First-principles data

At the r²SCAN+rVV10 level, Au$_{2}$P$_{2}$S$_{6}$ in C2/m shows an ε″ (interband, 3 eV) of 3.3 and an ε″ (interband, 5 eV) of 7.6.

At the r²SCAN level, AuPdY$_{2}$ in P4/mmm shows an ε″ (interband, 3 eV) of 4.9 and an ε″ (interband, 5 eV) of 10.

According to r²SCAN, SnPd$_{4}$La$_{2}$Si$_{3}$ in P-4m2 has an ε″ (interband, 3 eV) of 6.4 and an ε″ (interband, 5 eV) of 7.7.

At the r²SCAN level, HfTiCoRh in F-43m shows an ε″ (interband, 3 eV) of 16 and an ε″ (interband, 5 eV) of 16.